DFT results

amorphous indium gallium zinc oxide with an atomic ratio of In:Ga:Zn = 1:3:2, Ga atom (bonded to 4 O; 3.55 Å from the defect) at an O vacancy (charge +2; the missing O was bonded to 3 Ga; nearest metals Ga at 1.9 Å, Ga at 2.1 Å, Ga at 2.4 Å, Ga at 3.3 Å and Ga at 3.3 Å); r²SCAN (remark: not checked against measurements; a learned potential made the glass; includes a lasting rearrangement of the glass; without the cell's charged background, about 0.2 eV higher per unit of positive charge; with the core hole its sign may differ); initial-state ΔBE(Ga 1s) vs. the Ga mean in the defect-free film: -0.18 eV; initial-state Ga 1s core-level binding energy shift relative to the same atom in the defect-free structure: -0.23 eV
amorphous indium gallium oxide with an atomic In:Ga ratio of 1:1, Ga atom (bonded to 5 O; to 4 O without the defect; 2.28 Å from the defect) at an O vacancy (charge +2; the missing O was bonded to 1 In and 2 Ga; nearest metals Ga at 1.8 Å, Ga at 2.3 Å, In at 2.5 Å, In at 3.1 Å and In at 3.4 Å); r²SCAN (remark: not checked against measurements; a learned potential made the glass; without the cell's charged background, about 0.2 eV higher per unit of positive charge; with the core hole its sign may differ); initial-state ΔBE(Ga 1s) vs. the Ga mean in the defect-free film: 0.26 eV; initial-state Ga 1s core-level binding energy shift relative to the same atom in the defect-free structure: 0.09 eV